Computed values

rSCAN run on Hg3SeTe2 [I-4m2, No. 119], (100) surface plane, 9.1 Å thick layer (remark: doubtful: it includes the strain energy of another functional's geometry) finished: surface formation energy = 0.14 J/m²
WC run on epsilon1-Cu3Ge, (100) surface plane, 8.3 Å thick layer (remark: doubtful: it includes the strain energy of another functional's geometry) finished: surface formation energy = 1.13 J/m²
GGA-PBEsol run on InAlPAs [Cm], (010) surface, 8.2 Å film finished: surface formation energy = 0.71 J/m²
GGA-PBEsol run on Au2CoCuSn4 [P3m1, No. 156], (11-20) surface plane, 8.2 Å thick layer finished: surface formation energy = 1.03 J/m²
GGA-PBEsol run on Fe6HfSn6 [P6/mmm, No. 191], (10-11) surface plane, 12.2 Å thick layer (remark: not the ground state) finished: surface formation energy = 1.22 J/m²
WC run on AlY2Zn [P4/mmm, No. 123], (110) surface plane, 7.5 Å thick layer (remark: doubtful: it includes the strain energy of another functional's geometry) finished: surface formation energy = 1.36 J/m²
MACE-MPA-0+D3(BJ) (machine-learned potential) run on O6SrTa2 [C2/m, No. 12], (010) surface plane, 5.8 Å thick layer finished: surface formation energy = 1.03 J/m²
PET-MAD-S 1.6 (machine-learned potential) run on GeLaRh [C2/m, No. 12], (010) surface plane, 8.8 Å thick layer finished: surface formation energy = 1.36 J/m²